{"formula": "BrCl₂CsSn perovskite", "sg": "P4/mmm", "xc": "r²SCAN", "hole effective mass (harmonic mean over directions) [m0]": 0.084}
{"formula": "Na₂NbO₆Ta", "sg": "Pmm2", "case": "1 + 1 superlattice", "xc": "rSCAN", "remark": "doubtful", "hole effective mass (harmonic mean over directions) [m0]": 1.614}
{"formula": "BiF₂LaTe₂", "sg": "P3m1", "case": "2 + 2 superlattice", "xc": "GGA-PBEsol", "hole effective mass (harmonic mean over directions) [m0]": 0.822}
{"formula": "Cd₂SSe₂TeZn₂", "sg": "P3m1", "case": "1 + 1 superlattice", "xc": "GGA-PBE", "hole effective mass (harmonic mean over directions) [m0]": 0.210}